RbLi2As in R-3m / WC / heat of formation -0.63 eV atom⁻¹
NaYOsH$_6$ (sodium yttrium osmium hydride) in F$\bar{4}$3m, pressure: 8 GPa / r²SCAN / cell parameter a 6.819 Å / density ρ 6.456 g/cm3 / average distance from each atom to its closest neighbor 1.857 Å / smallest first-neighbour distance of osmium 1.699 Å / longest Os–neighbour distance in the first coordination sphere 1.699 Å / volume strain ε$_V$ -8.697 %